{"compound": "CaAgSCl", "space_group": "Pnma", "method": "r²SCAN+rVV10", "mass density [g/cm3]": 3.79, "energy relative to competing phases [meV/atom]": 76, "cohesive energy [eV atom⁻¹]": 4.07}
{"compound": "CsLa3Eu2", "space_group": "P-3m1, No. 164", "method": "r²SCAN+rVV10", "mass density [g/cm3]": 5.45, "cohesive energy [eV atom⁻¹]": 2.95, "DOS(EF) [per eV per atom]": 1.016}